Computed values

Q: What does r2SCAN give for GeSb2Te4 in R-3m, No. 166 (+4.5% equibiaxial strain in (0001), other strain components zero)?
A: The average nearest-neighbor distance ⟨dNN⟩ is 3.070 Å, the minimum first-shell coordination distance d_min of Sb is 3.080 Å and the maximum first-shell bond length around antimony is 3.308 Å.

Task: estimate the r2SCAN+rVV10 result for PtC in R-3m, No. 166 (in the PtB lattice).
Answer: average nearest-neighbor distance ⟨dNN⟩ 1.925 Å and mean distance d_avg of the 7 nearest atoms from the C site 2.374 Å